When ScPtNS (P4/mmm) is calculated with revTPSS, the electronic density of states near the Fermi level (within about 0.2 eV) is 0.233 states/eV per atom and the ⟨v_F⟩ is 10.06 10⁵ m/s.

When BAlSb₂ (Cm) is calculated with PBEsol, the electronic density of states near the Fermi level (within about 0.2 eV) is 0.320 states/eV per atom and the ⟨v_F⟩ is 8.102 10⁵ m/s.

When ZrCrAl₆ (P4/mmm) is calculated with PBEsol, the electronic density of states near the Fermi level (within about 0.2 eV) is 0.421 states/eV per atom, the spin polarization near the Fermi level is 5.75 %, the highest spin magnetic moment among all atomic sites is 1.845 μ_B, the E_MAE (easy axis > 0) is 0.007 meV/atom, the MCA energy density (+ easy axis, − easy plane) is 0.073 MJ/m³ and the m_L (most magnetic element) is -0.010 μ_B.

When rock-salt CdTe (Fm-3m) (-1.5% biaxial strain in the (110) plane) is calculated with SCAN, the electronic density of states near the Fermi level (within about 0.2 eV) is 0.424 states/eV per atom, the ⟨v_F⟩ is 5.505 10⁵ m/s, the elastic strain energy is 3.947 meV/atom and the mean in-plane stress σ_∥ (positive = tensile) is -1.277 GPa.